First-principles data

## the aqueous cleavage of the Si-Si bond of Si(SiH3)(OH)2-SiH3 (a cluster model of silicon) by HF2⁻, 1 further explicit water, etchant at 1 mol/L, associative path
PBE0-D3(BJ)/SMD//B3LYP-D4 results
remark: this method missed its lab check; with so few waters the separated reactants lie too high, so the etchant seems too reactive
Gibbs free energy of the reactant complex relative to the separated reactants at 25 °C: 3.4 kJ/mol
ΔG for forming the first intermediate, an adduct, from the separate reactants at 25 °C: 29.3 kJ/mol
Gibbs free energy ΔG at 25 °C of the second transition state, in which the Si–Si bond breaks, referenced to infinitely separated reactants: 58.5 kJ/mol
Gibbs energy of the 2nd intermediate with respect to the infinitely separated reactants at 25 °C (bond ruptured, new group attached to the centre): 33.8 kJ/mol
ΔG‡ of TS3 (step with 2 H transfers) with respect to the separated reactants at 25 °C: 37.5 kJ/mol
Gibbs energy ΔG of the post-reactive complex relative to the reactants at infinite separation (25 °C): -85.8 kJ/mol

## aqueous cleavage of the Si-O bond of Si(OH)-O at a corner of the cube Si8O12, whose other corners bear H (a cluster model of SiO2) by water (helped by H3PO4), 3 added explicit waters, c(etchant) = 1 mol/L, along the associative path
LC-ωPBE-D3(BJ)/SMD//B3LYP-D4 results
remark: this method missed its lab check
Gibbs free energy of the reactant complex relative to the separated reactants at 25 °C: 6.7 kJ/mol
free energy ΔG of the reaction intermediate referenced to infinitely separated reactants (adduct, 25 °C): 82.5 kJ/mol
free-energy change from the separated reactants to the second transition state (Si–O bond scission accompanied by hydrogen transfer) at 25 °C: 91.1 kJ/mol
Gibbs energy ΔG of the post-reactive complex relative to the reactants at infinite separation (25 °C): 22.3 kJ/mol

## oxidation of the Si-C linkage of Si(OH)2F-CH2SiH3 (a SiC or SiCO cluster model) by H2O2 and F⁻ anion in aqueous solution, +3 explicit H2O, [preassociated etchant] = 1 M, stepwise oxidation
ωB97M-V/C-PCM//B3LYP-D4 results
remark: this method missed its lab check
Gibbs free energy of the reactant complex relative to the separated reactants at 25 °C: 4.3 kJ/mol
ΔG‡(TS1) vs. separated reactants (Si–O formation + H transfer, 25 °C): 41.4 kJ/mol
free energy ΔG of the reaction intermediate referenced to infinitely separated reactants (adduct, 25 °C): 34.1 kJ/mol
Gibbs energy ΔG of the post-reactive complex relative to the reactants at infinite separation (25 °C): -302.6 kJ/mol

## Si–N bond cleavage in Si(OH)3-NHSiH3 (silicon nitride cluster model) via acid hydrolysis with aqueous H3O⁺, 2 added explicit waters, c(etchant) = 1 mol/L, along the associative path
ωB97M-V/C-PCM//B3LYP-D4 results
remark: this method missed its lab check
Gibbs free energy of the reactant complex relative to the separated reactants at 25 °C: 5.8 kJ/mol
relative Gibbs energy of TS1 (Si-O formation, 25 °C, separated reactants taken as zero): 11.2 kJ/mol
free energy ΔG of the reaction intermediate referenced to infinitely separated reactants (adduct, 25 °C): -2.6 kJ/mol
free-energy change from the separated reactants to the second transition state (Si–N bond scission accompanied by hydrogen transfer) at 25 °C: 34.7 kJ/mol
Gibbs energy ΔG of the post-reactive complex relative to the reactants at infinite separation (25 °C): -55.9 kJ/mol

## cleavage of the Si–O bond of a Si(OH)2-O unit in the ring cluster Si(OH)2O(SiH2O)3 (modelling SiO2) by H2F3⁻ in aqueous solution, 3 added explicit waters, c(etchant) = 1 mol/L, along the associative path
ωB97M-V/C-PCM//B3LYP-D4 results
remark: this method missed its lab check
Gibbs free energy of the reactant complex relative to the separated reactants at 25 °C: 23.8 kJ/mol
ΔG‡(TS1) vs. separated reactants (Si–F formation + H transfer, 25 °C): 49.0 kJ/mol
free energy ΔG of the reaction intermediate referenced to infinitely separated reactants (adduct, 25 °C): 39.2 kJ/mol
free-energy change from the separated reactants to the second transition state (Si–O bond scission accompanied by hydrogen transfer) at 25 °C: 49.4 kJ/mol
Gibbs energy ΔG of the post-reactive complex relative to the reactants at infinite separation (25 °C): 8.4 kJ/mol

## bond-breaking attack by aqueous F⁻ on the Si–O bond of the Ga-silicate model cluster SiF3–OGa(OH)2(H2O), 3 added explicit waters, c(etchant) = 1 mol/L, along the associative path
PBE0-D3(BJ)/SMD//B3LYP-D4 results
remark: this method missed its lab check; includes the metal's uptake of water; the metal may hold too few waters; forms with a further bridge, which can be much lower, were left out
Gibbs free energy of the reactant complex relative to the separated reactants at 25 °C: -16.2 kJ/mol
relative Gibbs energy of TS1 (Si-F formation, 25 °C, separated reactants taken as zero): 3.2 kJ/mol
ΔG for forming the first intermediate, an adduct, from the separate reactants at 25 °C: -31.9 kJ/mol
ΔG(separated reactants → TS2) at 25 °C (H transfer): -24.3 kJ/mol
ΔG(separated reactants → adduct Int2) at 25 °C: -27.1 kJ/mol
G(TS3, Si-O forming) − G(separated reactants) at 25 °C: -4.9 kJ/mol

## Si-H bond of Si(OSiH3)2(SiH3)-H, a cluster model of silicon's native oxide, cleaved in water by HF2⁻ with NH4⁺, 3 more waters included explicitly, 1 mol dm⁻³ etchant with its components already associated, proceeds associatively
PBE0-D3(BJ)/SMD//B3LYP-D4 results
remark: this method missed its lab check
Gibbs free energy of the reactant complex relative to the separated reactants at 25 °C: 34.0 kJ/mol
relative Gibbs energy of TS1 (Si-F formation, 25 °C, separated reactants taken as zero): 52.2 kJ/mol
free energy ΔG of the reaction intermediate referenced to infinitely separated reactants (adduct, 25 °C): 39.6 kJ/mol
free energy of the second transition state (Si–H bond breaking and hydrogen transfer) with respect to the isolated reactants at 25 °C: 59.9 kJ/mol
Gibbs energy ΔG of the post-reactive complex relative to the reactants at infinite separation (25 °C): -70.8 kJ/mol

## Ge-H bond cleavage of cluster GeH2(SiH3)-H (SiGe model) by acid hydrolysis, H3O⁺(aq), microsolvated by 3 additional H2O, c(etchant) = 1 mol/L, direct path without an adduct
ωB97M-V/SMD//B3LYP-D4 results
remark: this method missed its lab check
Gibbs free energy of the reactant complex relative to the separated reactants at 25 °C: 33.9 kJ/mol
Gibbs energy of the activated complex minus that of the isolated reactants at 25 °C (Ge–O formation and Ge–H rupture with 2-fold hydrogen transfer): 147.9 kJ/mol
Gibbs energy ΔG of the post-reactive complex relative to the reactants at infinite separation (25 °C): 29.7 kJ/mol

## aqueous cleavage of the Si-H bond of SiH2(CH3)-H (a cluster model of hydrogen-rich SiC or SiCO) by F⁻, 3 added explicit waters, c(etchant) = 1 mol/L, along the associative path
PBE0-D3(BJ)/SMD//B3LYP-D4 results
remark: this method missed its lab check
Gibbs free energy of the reactant complex relative to the separated reactants at 25 °C: 30.2 kJ/mol
relative Gibbs energy of TS1 (Si-F formation, 25 °C, separated reactants taken as zero): 77.0 kJ/mol
free energy ΔG of the reaction intermediate referenced to infinitely separated reactants (adduct, 25 °C): 70.0 kJ/mol
free energy of the second transition state (Si–H bond breaking and hydrogen transfer) with respect to the isolated reactants at 25 °C: 101.5 kJ/mol
Gibbs energy ΔG of the post-reactive complex relative to the reactants at infinite separation (25 °C): -3.2 kJ/mol

## oxidative attack of aqueous ClO⁻ on the Ge–Si bond of the GeH(SiH3)(OH)–SiH3 cluster model of SiGe, 3 additional explicit water molecules, 1 M etchant, stepwise oxidation
ωB97M-V/C-PCM//B3LYP-D4 results
remark: this method missed its lab check
Gibbs free energy of the reactant complex relative to the separated reactants at 25 °C: 21.5 kJ/mol
relative Gibbs energy of TS1 (Si-O formation, 25 °C, separated reactants taken as zero): 33.6 kJ/mol
Gibbs free energy of the intermediate (bond intact) relative to the separated reactants at 25 °C: 23.8 kJ/mol
Gibbs energy of the second transition state relative to the separated reactants (Ge-O forms, Ge-Si breaks and O-Cl breaks, 25 °C): 36.9 kJ/mol
Gibbs energy ΔG of the post-reactive complex relative to the reactants at infinite separation (25 °C): -415.4 kJ/mol

## Si–Si bond oxidation by H2O2 in the presence of NH3 in water (SiF3-SiH3 cluster model of Si), +3 explicit H2O, [preassociated etchant] = 1 M, stepwise oxidation
ωB97M-V/C-PCM//B3LYP-D4 results
remark: this method missed its lab check
Gibbs free energy of the reactant complex relative to the separated reactants at 25 °C: 29.1 kJ/mol
relative Gibbs energy of TS1 (Si-O formation, 25 °C, separated reactants taken as zero): 35.1 kJ/mol
ΔG for forming the first intermediate, an adduct, from the separate reactants at 25 °C: 37.7 kJ/mol
ΔG(separated reactants → adduct Int2) at 25 °C: -11.9 kJ/mol
TS3 Gibbs energy relative to the separated reactants at 25 °C (Si-O formation, Si-Si rupture, O-O rupture, H transfer): 23.6 kJ/mol
Gibbs energy ΔG of the post-reactive complex relative to the reactants at infinite separation (25 °C): -569.8 kJ/mol

## aqueous cleavage of the Si-N bond of Si(OPO(OH)2)(OH)2-NHSiH3 (a cluster model of nitride in phosphoric acid) by F⁻ with NH4⁺, 3 more waters included explicitly, 1 mol dm⁻³ etchant with its components already associated, proceeds associatively
ωB97M-V/C-PCM//B3LYP-D4 results
remark: this method missed its lab check
Gibbs free energy of the reactant complex relative to the separated reactants at 25 °C: -30.7 kJ/mol
relative Gibbs energy of TS1 (Si-F formation, 25 °C, separated reactants taken as zero): 15.6 kJ/mol
free energy ΔG of the reaction intermediate referenced to infinitely separated reactants (adduct, 25 °C): -46.1 kJ/mol
free energy of the second transition state (Si–N bond breaking) relative to the isolated reactants at 25 °C: -36.0 kJ/mol
Gibbs energy ΔG of the post-reactive complex relative to the reactants at infinite separation (25 °C): -50.4 kJ/mol

## aqueous-phase rupture of the Si–O linkage by the HF2⁻ ion in a silylated oxide or low-permittivity film modeled as the cluster SiH(CH3)2-OSiH3, 3 added explicit waters, c(etchant) = 1 mol/L, along the associative path
PBE0-D3(BJ)/SMD//B3LYP-D4 results
remark: this method missed its lab check
Gibbs free energy of the reactant complex relative to the separated reactants at 25 °C: 32.0 kJ/mol
relative Gibbs energy of TS1 (Si-F formation, 25 °C, separated reactants taken as zero): 84.9 kJ/mol
free energy ΔG of the reaction intermediate referenced to infinitely separated reactants (adduct, 25 °C): 55.9 kJ/mol
free-energy change from the separated reactants to the second transition state (Si–O bond scission accompanied by hydrogen transfer) at 25 °C: 70.4 kJ/mol
Gibbs energy ΔG of the post-reactive complex relative to the reactants at infinite separation (25 °C): 32.4 kJ/mol

## Si–C bond cleavage in the SiC or SiCO cluster model SiF3-CH2CH2SiH3 by F⁻ in aqueous solution, 3 added explicit waters, c(etchant) = 1 mol/L, along the associative path
DLPNO-CCSD(T)/CBS//B3LYP-D4 plus ωB97M-V/SMD solvation results
remark: this method missed its lab check
Gibbs free energy of the reactant complex relative to the separated reactants at 25 °C: 31.4 kJ/mol
Gibbs energy of the first transition state relative to the separated reactants (Si-F forms and Si-O forms, 25 °C): 97.4 kJ/mol
free energy ΔG of the reaction intermediate referenced to infinitely separated reactants (adduct, 25 °C): 25.2 kJ/mol
relative free energy of TS2 at 25 °C (Si-C cleavage and H transfer, separated reactants taken as zero): 131.0 kJ/mol
Gibbs energy ΔG of the post-reactive complex relative to the reactants at infinite separation (25 °C): -108.8 kJ/mol

## the aqueous cleavage of the Si-O bond of Si(OPO(OH)2)(OSiH3)2-OSiH3 (a cluster model of SiO2) by H3PO4, 3 further explicit waters, etchant at 1 mol/L, associative path
ωB97M-V/SMD//B3LYP-D4 results
remark: this method missed its lab check
Gibbs free energy of the reactant complex relative to the separated reactants at 25 °C: -8.3 kJ/mol

## GeH(GeH3)2-GeH3 germanium cluster model with its Ge-Ge bond oxidized by peroxyacetic acid and HF in aqueous solution, one-step oxidation mechanism, with 3 additional explicit waters, etchant as a preformed complex at 1 M
ωB97M-V/C-PCM//B3LYP-D4 results
remark: this method missed its lab check
Gibbs free energy of the reactant complex relative to the separated reactants at 25 °C: 37.2 kJ/mol
Gibbs energy ΔG of the post-reactive complex relative to the reactants at infinite separation (25 °C): -317.1 kJ/mol

## aqueous cleavage of the Si-O bond of Si(CH=CH2)(CH3)2-OSiH3 (a cluster model of a silylated oxide or low-k film) by OH⁻, 3 added explicit waters, c(etchant) = 1 mol/L, along the associative path
r2SCAN-D4/SMD//B3LYP-D4 results
remark: this method missed its lab check
Gibbs free energy of the reactant complex relative to the separated reactants at 25 °C: 34.0 kJ/mol
relative Gibbs energy of TS1 (Si-O formation, 25 °C, separated reactants taken as zero): 61.7 kJ/mol
free energy ΔG of the reaction intermediate referenced to infinitely separated reactants (adduct, 25 °C): 58.4 kJ/mol
free energy of the second transition state (Si–O bond breaking) relative to the isolated reactants at 25 °C: 62.1 kJ/mol
Gibbs energy ΔG of the post-reactive complex relative to the reactants at infinite separation (25 °C): -5.6 kJ/mol

## the aqueous cleavage of the Si-O bond of Si(GeH3)3-OH (a cluster model of SiGe) by F⁻, 3 further explicit waters, etchant at 1 mol/L, associative path
ωB97M-V/SMD//B3LYP-D4 results
remark: this method missed its lab check
Gibbs free energy of the reactant complex relative to the separated reactants at 25 °C: 18.3 kJ/mol
relative Gibbs energy of TS1 (Si-F formation, 25 °C, separated reactants taken as zero): 44.2 kJ/mol
free energy ΔG of the reaction intermediate referenced to infinitely separated reactants (adduct, 25 °C): 30.0 kJ/mol
Gibbs free energy ΔG at 25 °C of the second transition state, involving cleavage of the Si–O bond and 2 hydrogen transfers, referenced to infinitely separated reactants: 85.8 kJ/mol
Gibbs energy ΔG of the post-reactive complex relative to the reactants at infinite separation (25 °C): 79.2 kJ/mol

## oxidative reaction between the ClO⁻ ion and the Si–H bond of Si(SiH3)(OH)2–H (a molecular model of silicon) in aqueous medium, 3 additional explicit water molecules, 1 M etchant, stepwise oxidation
r2SCAN-D4/SMD//B3LYP-D4 results
remark: this method missed its lab check
Gibbs free energy of the reactant complex relative to the separated reactants at 25 °C: 0.7 kJ/mol
relative Gibbs energy of TS1 (Si-O formation, 25 °C, separated reactants taken as zero): 26.8 kJ/mol
free energy ΔG of the reaction intermediate referenced to infinitely separated reactants (adduct, 25 °C): 21.5 kJ/mol
ΔG(TS2) relative to separated reactants at 25 °C, H–O forms, Si–H breaks and O–Cl breaks: 26.5 kJ/mol
Gibbs energy ΔG of the post-reactive complex relative to the reactants at infinite separation (25 °C): -424.2 kJ/mol

## aqueous-phase reaction of HF with Si(SiH3)(OH)2-SiH3 (Si cluster model) that breaks the Si-Si bond, 4 added explicit waters, c(etchant) = 1 mol/L, along the associative path
LC-ωPBE-D3(BJ)/SMD//B3LYP-D4 results
remark: this method missed its lab check
Gibbs free energy of the reactant complex relative to the separated reactants at 25 °C: 21.7 kJ/mol
relative Gibbs energy of TS1 (Si-F formation, 25 °C, separated reactants taken as zero): 63.5 kJ/mol
free energy ΔG of the reaction intermediate referenced to infinitely separated reactants (adduct, 25 °C): 46.0 kJ/mol
free energy of the second transition state (Si–Si bond breaking, 2 hydrogen transfers) with respect to the isolated reactants at 25 °C: 90.0 kJ/mol
Gibbs energy ΔG of the post-reactive complex relative to the reactants at infinite separation (25 °C): -95.6 kJ/mol

## cleavage of the Ga–P bond by H3PO4 in water for the Ga(OH)2(H2O)-PH2 cluster model of GaP, 1 further explicit water, [etchant] = 1 M, path with the metal binding the incoming group first
ωB97M-V/C-PCM//B3LYP-D4 results
remark: this method missed its lab check; includes the metal's uptake of water; the metal may hold too few waters
Gibbs free energy of the reactant complex relative to the separated reactants at 25 °C: -32.9 kJ/mol
relative Gibbs energy of TS1 (Ga-O formation, 25 °C, separated reactants taken as zero): 8.9 kJ/mol
relative free energy ΔG of IM1 at 25 °C (bond still intact, new ligand other than water at the metal centre, separated reactants taken as zero): -41.7 kJ/mol
Gibbs free energy of TS2 (2 H transfers) relative to the separated reactants at 25 °C: 17.9 kJ/mol
Gibbs free energy change at 25 °C from the separated reactants to the second intermediate, with the bond intact and a new non-water ligand on the metal center: -22.6 kJ/mol
Gibbs energy ΔG of the post-reactive complex relative to the reactants at infinite separation (25 °C): -44.3 kJ/mol

## H2SO5-mediated Si–Si oxidation in water at the SiH2-Si edge unit of a Si(100) cluster model (ten-atom Si cage, dangling bonds saturated with hydrogen), one-step oxidation mechanism, with 3 additional explicit waters, etchant as a preformed complex at 1 M
ωB97M-V/SMD//B3LYP-D4 results
remark: this method missed its lab check
Gibbs free energy of the reactant complex relative to the separated reactants at 25 °C: 31.9 kJ/mol
TS free energy vs. isolated reactants (2 new Si-O bonds, Si-Si and O-O cleaved, 2 H transfers) at 25 °C: 142.8 kJ/mol
Gibbs energy ΔG of the post-reactive complex relative to the reactants at infinite separation (25 °C): -443.4 kJ/mol

## the aqueous oxidation of the Si-H bond of SiH3-H by peracetic acid with HF, 3 further explicit waters, etchant at 1 mol/L, its parts already together, one-step oxidation
DLPNO-CCSD(T)/CBS//B3LYP-D4 plus ωB97M-V/SMD solvation results
remark: this method missed its lab check
Gibbs free energy of the reactant complex relative to the separated reactants at 25 °C: 24.9 kJ/mol
ΔG(separated reactants → TS) at 25 °C with Si–O/H–O forming, Si–H/O–O breaking and 4 H transferring: 136.4 kJ/mol
Gibbs energy ΔG of the post-reactive complex relative to the reactants at infinite separation (25 °C): -409.8 kJ/mol

## cleavage of the Ge–O bond by HF in water for the Ge(SiH3)3-OH cluster model of SiGe, microsolvated by 3 additional H2O, c(etchant) = 1 mol/L, direct path without an adduct
ωB97M-V/C-PCM//B3LYP-D4 results
remark: this method missed its lab check
Gibbs free energy of the reactant complex relative to the separated reactants at 25 °C: 17.8 kJ/mol
Gibbs energy of activation Δ‡G with respect to the separate reactants (Ge-F forms as Ge-O breaks, transfer of 4 H, T = 25 °C): 78.3 kJ/mol
Gibbs energy ΔG of the post-reactive complex relative to the reactants at infinite separation (25 °C): 2.7 kJ/mol